Task: estimate the LDA result for Hf4CN3 [Pm-3m, no. 221] (+1% biaxial strain in the (001) plane, other dimensions held).
Answer: DOS within ~0.2 eV of EF 0.277 states/eV per atom

Task: estimate the PBE result for Ge2CTe6 [C222, no. 21] (remark: doubtful).
Answer: DOS within ~0.2 eV of EF 0.213 states/eV per atom

Q: What does LDA (VWN) give for MgCuPCl [Pmm2, no. 25]?
A: The DOS within ~0.2 eV of EF is 0.263 states/eV per atom and the average electron speed at the Fermi level is 4.693 10⁵ m/s.

Task: estimate the PBEsol result for Ni4SiGe3 [Pm, no. 6] (at 3 GPa).
Answer: DOS within ~0.2 eV of EF 0.286 states/eV per atom

Task: estimate the LDA (VWN) result for TaWCrN3 [P3m1, no. 156].
Answer: DOS within ~0.2 eV of EF 0.616 states/eV per atom

Task: estimate the PBE result for Ba2FeI6 [Fm-3m, no. 225].
Answer: DOS within ~0.2 eV of EF 0.766 states/eV per atom, near-EF spin polarization -85.73 % and max. atomic spin moment ms 3.271 μ_B

Task: estimate the PBEsol result for La2Cu2I [P-6m2] (on the lattice of La2Ni2I).
Answer: DOS within ~0.2 eV of EF 0.800 states/eV per atom

Q: What does PBE give for SrCuP [P6_3/mmc, no. 194] (remark: doubtful)?
A: The DOS within ~0.2 eV of EF is 0.089 states/eV per atom.

Task: estimate the PBEsol result for HfCoNiSi2 [I-4m2, no. 119] (+1.5% shear strain between [100] and [001]).
Answer: DOS within ~0.2 eV of EF 0.693 states/eV per atom, near-EF spin polarization 5.15 %, max. atomic spin moment ms 0.284 μ_B, ΔE vs. the undeformed cell 0.991 meV per atom and shearing stress (τ) 1.631 GPa

Q: What does PBEsol give for CoCuSn2 [P-6m2, no. 187]?
A: The DOS within ~0.2 eV of EF is 0.723 states/eV per atom.

Task: estimate the PBE result for Ni3Cu3Sn2 [Pm, no. 6] (+3% biaxial strain in the (001) plane).
Answer: DOS within ~0.2 eV of EF 0.551 states/eV per atom, ΔE vs. the undeformed cell 14.19 meV per atom and avg. in-plane stress (+ = tension) 5.540 GPa

Q: What does r2SCAN give for a 2D form of molybdenum(IV) telluride (remark: doubtful)?
A: The DOS within ~0.2 eV of EF is 0.155 states/eV per atom.